Computed values

With DFT (PBEsol), we obtain for Mg6ZnHg3S2Te8 (space group Cm) an E_mix (ref. Mg3Zn2STe4 and Mg3Hg2STe4, both R3m) of 2.790 meV per atom.